Simulation summary

1. vacuum-separated ZrO2 (100) slab containing 6 cation planes and constructed from the non-centrosymmetric orthorhombic structure (space group Pca2_1), polar axis along c, 4 H2O adsorbed on each surface per 26 Å² cell: LDA on r²SCAN+rVV10 geometries (remark: not checked against measurements) excess energy over the bulk monoclinic (P21/c) polymorph and free H2O molecules at 0 K -435.7 meV per cation, energy of the parent bulk crystal relative to the bulk monoclinic (P21/c) phase 40.1 meV per cation
2. a free-standing (101) film of 6 cation layers cut from tetragonal (P42/nmc) HfO2, indexed on a 3.6 × 3.6 × 5.2 Å cell, with 2 H2O taken up on each face per 45 Å² cell: one-shot HSE06 on r²SCAN+rVV10 orbitals and geometries (remark: not checked against measurements) excess energy over the bulk monoclinic (P21/c) polymorph and free H2O molecules at 0 K 206.6 meV per cation, energy of the parent bulk crystal relative to the bulk monoclinic (P21/c) phase 155.5 meV per cation
3. antipolar Pbca Hf0.5Zr0.5O2 (100) slab in vacuum (6 cation layers), indexed with a = 10.0 Å, b = 5.2 Å, c = 5.1 Å, alternating Hf/Zr layers, coverage of 2 H2O per 27 Å² surface cell on each side: HSE06 on r²SCAN+rVV10 geometries (remark: not checked against measurements) excess energy over the bulk monoclinic (P21/c) polymorph and free H2O molecules at 0 K 44.8 meV per cation, energy of the parent bulk crystal relative to the bulk monoclinic (P21/c) phase 55.4 meV per cation